First-principles data

r2SCAN meta-GGA predicts that the (010) surface of SrCaAg3 (space group Cmcm) (13.9 Å film) has an electronic density of states near the Fermi level (within about 0.2 eV) of 0.537 states/eV per atom.
r2SCAN meta-GGA predicts that a (10-10)-oriented slab of BaSr2Au6 (~7 Å thick ({11-20} of the parent hexagonal lattice), outermost Au replaced by Cu) has an electronic density of states near the Fermi level (within about 0.2 eV) of 0.369 states/eV per atom.
DFT (PBEsol) gives a (101)-oriented VPt surface (space group P4/mmm, No. 123) (t_film = 11.0 Å) an electronic density of states near the Fermi level (within about 0.2 eV) of 0.948 states/eV per atom.
DFT-LDA predicts that TiCoAl (space group I4mm, No. 107) has an electronic density of states near the Fermi level (within about 0.2 eV) of 0.966 states/eV per atom and an average Fermi velocity of 2.296 10⁵ m/s.
rev-vdW-DF2 predicts that hexagonal palladium monotelluride has an electronic density of states near the Fermi level (within about 0.2 eV) of 0.542 states/eV per atom and an average Fermi velocity of 5.593 10⁵ m/s.
optB88-vdW predicts that a 2D sheet of V2MoTe6 (space group C2/m, No. 12) (1-layer slab) has an electronic density of states near the Fermi level (within about 0.2 eV) of 0.390 states/eV per atom.
HSE06 hybrid DFT predicts that CoNiCuAl2 (space group P3m1, No. 156) has an electronic density of states near the Fermi level (within about 0.2 eV) of 0.353 states/eV per atom.
HSE06 hybrid DFT gives a (10-10)-oriented Sr2Mg6Zn3 surface (space group P-62m, No. 189) (t_film = 22.1 Å) (remark: doubtful) an electronic density of states near the Fermi level (within about 0.2 eV) of 0.509 states/eV per atom.
DFT (PBEsol) predicts that a (10-10)-oriented Ca2RuGa3 surface (space group P63/mmc, No. 194) (t_film = 9.5 Å) has an electronic density of states near the Fermi level (within about 0.2 eV) of 0.613 states/eV per atom.
DFT (PBEsol) gives the (11-20) surface of MnMoP2 (space group P63/mmc) (8.0 Å film) (remark: doubtful) an electronic density of states near the Fermi level (within about 0.2 eV) of 0.805 states/eV per atom, a spin polarisation in the vicinity of the Fermi level of -7.97 % and a maximum atom-resolved spin moment of 1.356 Bohr magnetons.
PBEsol+SOC gives CaLaCo4As4 (space group P4/mmm, No. 123) an electronic density of states near the Fermi level (within about 0.2 eV) of 0.614 states/eV per atom, a maximum atom-resolved spin moment of 0.651 Bohr magnetons and a maximum absolute m_orb over all atomic sites of 0.018 Bohr magnetons.
r2SCAN meta-GGA gives the (110) surface of CaScHf2N4 (space group Imma) (6.9 Å film) an electronic density of states near the Fermi level (within about 0.2 eV) of 0.220 states/eV per atom.
HISS gives a (100)-oriented slab of Sc4Ga2O (thickness t ≈ 8 Å (ordered-cell indices)) an electronic density of states near the Fermi level (within about 0.2 eV) of 0.501 states/eV per atom.
BEEF-vdW predicts that a (110)-oriented Ti2NiAu surface (space group P4mm, No. 99) (t_film = 8.9 Å) has an electronic density of states near the Fermi level (within about 0.2 eV) of 0.812 states/eV per atom.
DFT-LDA predicts that the (001) surface of CoCrP2 (space group P21/m) (5.8 Å film) has an electronic density of states near the Fermi level (within about 0.2 eV) of 0.928 states/eV per atom, a spin polarisation in the vicinity of the Fermi level of -8.08 % and a maximum atom-resolved spin moment of 0.923 Bohr magnetons.
DFT-LDA gives rock-salt ScSe (space group Fm-3m) an electronic density of states near the Fermi level (within about 0.2 eV) of 0.626 states/eV per atom and an average Fermi velocity of 6.416 10⁵ m/s.